Computed values

compound, symmetry, system, method, unit-cell parameter a [angstrom], mean distance between the dopant and its 4 nearest neighbours [angstrom], atomic volume change ΔΩ/Ω_0 [%]
ordered Cd0.75Zn0.25Se, P-43m, "substitutional silver on the zinc site (Ag_Zn), sublattice concentration 1/4", PBEsol, 5.989, 2.579, 0.703